DFT results

- triclinic Cu$_2$HgSiS$_2$Se$_2$ (P1): hybrid DFT (HSE06) volume per atom 21.1 A^3/atom
- trigonal In$_2$Al$_6$P$_5$As$_3$ (P3m1), neutral point defect In$_{\mathrm{P}}$ (site 5 of 5), 48-atom supercell: DFT-PBEsol (remark: doubtful: the moment doesn't fit the electron count, so bands are partly filled on this k-mesh) calculated widest DOS gap near the Fermi level E$_F$ 0.456 eV, calculated highest occupied to lowest unoccupied eigenvalue gap 0.000 eV
- monoclinic Hf$_3$SnO$_8$ (P2), point defect P$_{\mathrm{O}}$ (site 1 of 4), sublattice concentration 1/16: hybrid DFT (HSE06) calculated widest DOS gap near the Fermi level E$_F$ 1.374 eV, calculated highest occupied to lowest unoccupied eigenvalue gap 0.965 eV, net spin magnetic moment per cell 1 Bohr magnetons, maximum site-projected spin moment 0.211 Bohr magnetons
- Pt3Si (Pnma), Zn substituting for Pt (site 2 of 2), 1 in 24: hybrid DFT (HSE06) N(E) within ~0.4 eV of E$_F$ 0.241 states/eV per atom
- trigonal YbAl$_2$Ge$_2$ (P$\bar{3}$m1), neutral point defect Al$_{\mathrm{i}}$, 30-atom supercell: r2SCAN+SOC (remark: doubtful) N(E) within ~0.4 eV of E$_F$ 1.746 states/eV per atom
- hexagonal CaCuIn (10$\bar{1}$0) surface (P$\bar{6}$2m), 6.4 Å thin film: DFT (r2SCAN) calculated bandgap 0.00 eV
- Pt4Ni3Sn (I4/mmm): PBEsol+DMFT max. long-lived d moment (PM state) 0.405 Bohr magnetons, maximum instantaneous local moment of a d shell 1.059 Bohr magnetons, ratio of the quasiparticle effective mass to the band mass 1.908
- rhombohedral SnS$_2$ (R$\bar{3}$m), point defect Ti$_{\mathrm{Sn}}$ (site 1 of 2), sublattice concentration 1/12: CAM-B3LYP calculated widest DOS gap near the Fermi level E$_F$ 3.999 eV, calculated highest occupied to lowest unoccupied eigenvalue gap 3.999 eV; vs experiment: undoped SnS2 (hexagonal, P-3m1): band gap 2.3 eV
- Ti4MoSi3 (Cmmm), neutral O interstitial, 32-atom cell, from the pure elements: r2SCAN+D3(BJ) defect formation enthalpy ΔH$_f$ -3.55 eV
- monoclinic SrAs$_3$ (C2/m), point defect Si$_{\mathrm{As}}$ (3-fold site), sublattice concentration 1/48: DFT (r2SCAN) N(E) within ~0.4 eV of E$_F$ 0.089 states/eV per atom
- monoclinic TaS$_5$ (P2$_1$/m), two-dimensional structure, layer count 1: DFT (LDA) (remark: doubtful) WF 5.08 eV
- LaAuAl3Ga3 (P4mm): r2SCAN-L (remark: doubtful: it includes the strain energy of another functional's geometry) energy of mixing ΔE$_{mix}$ (reference states: LaAuGa$_6$ and LaAuAl$_6$, both in space group P4/mmm) -24.41 meV atom⁻¹
- rhombohedral SrCa$_3$Pt$_2$Pd (R3m): vdW-DF-C09 N(E) within ~0.4 eV of E$_F$ 0.304 states/eV per atom, energy of mixing ΔE$_{mix}$ (reference states: Ca$_4$Pt$_2$Pd and Sr$_4$Pt$_2$Pd, both in space group R$\bar{3}$m) 0.465 meV atom⁻¹
- Mo2CoNi (I4/mmm): DFT-PBEsol K$_0$ 267 GPa
- orthorhombic Cu$_2$ZnSnS$_4$ (Pmn2$_1$), point defect In$_{\mathrm{Sn}}$, sublattice concentration 1/4: hybrid DFT (HSE06) calculated highest occupied to lowest unoccupied eigenvalue gap 0.000 eV
- Cd4SSe3 (P3m1), neutral S vacancy (site 1 of 2), 48-atom cell: hybrid DFT (HSE06) calculated widest DOS gap near the Fermi level E$_F$ 1.547 eV, calculated highest occupied to lowest unoccupied eigenvalue gap 1.547 eV
- monoclinic TaMo$_4$Si$_3$ (C2/c): DFT (r2SCAN) N(E) within ~0.4 eV of E$_F$ 0.594 states/eV per atom
- orthorhombic AlOCl (Pca2$_1$): rVV10 electron band mass 0.46 m₀
- hexagonal V$_4$InAlC$_2$ (11$\bar{2}$0) surface (P$\bar{6}$m2), 7.3 Å thin film: PET-OMAD-S (machine-learned potential) surface energy σ 2.68 J m-2
- monoclinic Sc$_8$C$_2$O (110) surface (C2/m), 16.8 Å thin film: DFT (r2SCAN) average nearest-neighbor distance 2.210 Å, film thickness (nucleus to nucleus) 15.68 Å, separation of the closest pair of atoms 2.116 Å
- orthorhombic MgSiN$_2$, point defect Mo$_{\mathrm{Si}}$, sublattice concentration 1/8: DFT (r2SCAN) calculated widest DOS gap near the Fermi level E$_F$ 1.964 eV, calculated highest occupied to lowest unoccupied eigenvalue gap 1.439 eV; vs experiment: undoped MgSiN2 (Pna21): band gap 5.6 eV (X-ray emission and absorption)
- monoclinic CsCo$_3$O$_6$ (C2/m): DFT (r2SCAN) N(E) within ~0.4 eV of E$_F$ 0.514 states/eV per atom, spin polarization near the Fermi level -81.44 %, maximum site-projected spin moment 0.546 Bohr magnetons
- rhombohedral CsK$_3$Ac$_4$Cl$_{16}$ (R$\bar{3}$m): DFT (r2SCAN) volume per atom 32.2 A^3/atom
- RaPdO3 (P63mc), Ag substituting for Pd, 1 in 6: DFT-PBEsol (remark: doubtful: the cell isn't fully relaxed) energy of substitution 2.63 eV